DFT results

intermetallic Fe₃Co₂ in #139 was studied in PET-OMat-S (machine-learned potential), where its bulk modulus equals 177 GPa.